DFT results

[r2SCAN ΔSCF on HSE06 geometries] SiO₂ on the {0001} faces of 4H-SiC, O atom (bonded to 2 Si at 1.60 to 1.62 Å with an angle of 166°; 0.9 Å into the amorphous SiO2 from the interface at the Si face (0001) of 4H-SiC) in a stack (remark: atoms' shifts narrowly missed their lab check; one small model of the interface): core-level O 1s binding-energy shift (relative to the mean line inside the amorphous SiO2) = -0.57 eV
[GGA-PBEsol] Ce-doped polar orthorhombic ZrO₂ (Pca2₁) with Ce on 6.25% of cation sites, (111) film at -2% biaxial strain, one quasi-random Zr30Ce2O64 cell, uniform polarization reversal with oxygen crossing the cation planes, through Pbcm (remark: not checked against measurements): switching barrier = 120.2 meV per formula unit, energy of the reversed state relative to the start, with the dopants left in place = 5.1 meV per formula unit, spontaneous polarization (half the charge switched along c) = 66.5 μC/cm²